Q: What does DFT-PBEsol give for cation-codoped polar orthorhombic HfO2 containing Al (6.25% of cation sites) and Ta (6.25% of cation sites) ((001) film at -2% biaxial strain, one quasi-random Hf28Al2Ta2O64 cell, uniform polarization reversal through the tetragonal structure) (remark: the same calculation in r2SCAN+rVV10 missed its lab check; real films switch at far lower fields)?
A: The forward-switching intrinsic Ec, from the steepest gradient of the energy–polarization path is 20.8 MV/cm and the intrinsic switching field from the maximum slope of the energy path, backward is 21.6 MV/cm.

Task: estimate the DFT (r2SCAN) result for Be/Hf co-substituted wurtzite AlN with cation-site fractions of 25% Be and 25% Hf (stress-free, one quasi-random Al24Be12Hf12N48 cell, uniform polarization reversal through the layered hexagonal structure) (remark: the same calculation in r2SCAN+rVV10 missed its lab check; real films switch at far lower fields).
Answer: forward-switching intrinsic Ec, from the steepest gradient of the energy–polarization path 17.2 MV/cm and intrinsic switching field from the maximum slope of the energy path, backward 15.2 MV/cm

Task: estimate the r²SCAN+rVV10 result for wurtzite AlN with Mg on 8.33% of the cation sites and Ti on 8.33% of the cation sites ((0001) film at +2% biaxial strain, one quasi-random Al40Mg4Ti4N48 cell, uniform polarization reversal through the layered hexagonal structure) (remark: this method missed its lab check; real films switch at far lower fields).
Answer: forward-switching intrinsic Ec, from the steepest gradient of the energy–polarization path 20.5 MV/cm and intrinsic switching field from the maximum slope of the energy path, backward 19.5 MV/cm

Q: What does DFT (r2SCAN) give for Sr/Zr co-substituted wurtzite AlN with cation-site fractions of 4.17% Sr and 4.17% Zr (stress-free, one quasi-random Al44Sr2Zr2N48 cell, uniform polarization reversal through the layered hexagonal structure) (remark: the same calculation in r2SCAN+rVV10 missed its lab check; real films switch at far lower fields)?
A: The forward-switching intrinsic Ec, from the steepest gradient of the energy–polarization path is 30.4 MV/cm and the intrinsic switching field from the maximum slope of the energy path, backward is 29.8 MV/cm.

Q: What does DFT (LDA) give for cation-codoped polar orthorhombic ZrO2 containing Y (6.25% of cation sites) and Nb (6.25% of cation sites) ((001) film at +2% biaxial strain, one quasi-random Zr28Y2Nb2O64 cell, uniform polarization reversal with oxygen crossing the cation planes, through Pbcm) (remark: the same calculation in r2SCAN+rVV10 missed its lab check; real films switch at far lower fields)?
A: The forward-switching intrinsic Ec, from the steepest gradient of the energy–polarization path is 13.4 MV/cm and the intrinsic switching field from the maximum slope of the energy path, backward is 13.4 MV/cm.

Q: What does DFT-PBEsol give for polar orthorhombic (Pca21) Hf0.25Zr0.75O2 with Si on 6.25% of the cation sites (stress-free, one quasi-random Zr23Hf7Si2O64 cell, uniform polarization reversal with the polar and spacer layers swapping roles) (remark: the same calculation in r2SCAN+rVV10 missed its lab check; a more distorted form of the stress-free polar phase is lower; real films switch at far lower fields)?
A: The forward-switching intrinsic Ec, from the steepest gradient of the energy–polarization path is 7.1 MV/cm and the intrinsic switching field from the maximum slope of the energy path, backward is 11.8 MV/cm.

Q: What does DFT (r2SCAN) give for wurtzite ZnO with Sn on 2.08% of the cation sites and compensating vacancies on 2.08% of the cation sites (stress-free, one quasi-random Zn46SnO48 cell, uniform polarization reversal through the layered hexagonal structure) (remark: the same calculation in r2SCAN+rVV10 missed its lab check; real films switch at far lower fields)?
A: The forward-switching intrinsic Ec, from the steepest gradient of the energy–polarization path is 14.0 MV/cm and the intrinsic switching field from the maximum slope of the energy path, backward is 14.2 MV/cm.

Q: What does DFT (LDA) give for ZrO2, polar orthorhombic phase (Pca21) ((011) film at -3% biaxial strain, uniform polarization reversal through the tetragonal structure) (remark: the same calculation in r2SCAN+rVV10 missed its lab check; real films switch at far lower fields)?
A: The forward-switching intrinsic Ec, from the steepest gradient of the energy–polarization path is 10.6 MV/cm and the intrinsic switching field from the maximum slope of the energy path, backward is 10.6 MV/cm.